First-principles data

Compound; Space group; System; Functional; Remark; Result; experimental value
tetragonal Ag8Au; I4/mmm, tetragonal; -; r2SCAN+rVV10; -; mean atomic volume 16.9 Å3/atom; -
AgAlO2; P63/mmc; -; HSE06 hybrid DFT; -; theoretical bandgap 2.84 eV; AgAlO2 (β, cristobalite type): band gap = 2.83 eV
As4S5; P21/m; -; DD-r2SCANH with spin-orbit coupling; -; theoretical bandgap 3.01 eV; -
orthorhombic Na3AlP2; Ibam, orthorhombic; -; HSE06 hybrid DFT; -; "theoretical direct gap E_g^dir 2.32 eV; density ρ 1.95 g/cc; decomposition energy (negative if stable) -67 meV/atom"; density = 1.94 g/cm³ (orthorhombic, X-ray density)
orthorhombic Ta2Ge; Pnma, orthorhombic; oxygen interstitial; r2SCAN meta-GGA; -; "binding energy of an extra oxygen atom to the host lattice 2.05 eV; relaxation volume Ω_rel of an interstitial oxygen atom 7.7 Å3; Δμ_tot of the cell upon incorporation of a single O atom 0.00 Bohr magnetons"; -
rhombohedral K3Cu3P2; R-3m, rhombohedral; -; r2SCAN+rVV10; -; ΔH_f -0.40 eV atom⁻¹; -
tetragonal Ti4ON; I41md, tetragonal; (101)-oriented surface; RPA, on RPBE's structures; -; CO adsorption energy E_ads calculated within the random-phase approximation (RPA) -3.19 eV; -
monoclinic BiIn7Si8O28; C2, monoclinic; -; r2SCANh; -; mean atomic volume 12.1 Å3/atom; -
trigonal CaSiTeO6; P312, trigonal; (2-1-12)-oriented surface; r2SCAN meta-GGA; -; surface energy γ 1.19 J m-2; -
orthorhombic BaO3; Aea2, orthorhombic; -; r2SCAN+rVV10; -; ΔH_f -1.53 eV atom⁻¹; -
zinc-blende GeSi; -; (110)-oriented surface; r2SCAN meta-GGA; -; "semilocal electron affinity χ = E_vac − E_C 4.22 eV; VBM depth below vacuum (semi-local functional) 5.00 eV"; -
monoclinic Pb16Tm7LuSb8O48; C2, monoclinic; -; r2SCANh; 4f moments left out; net magnetization 0.00 Bohr magnetons per atom; -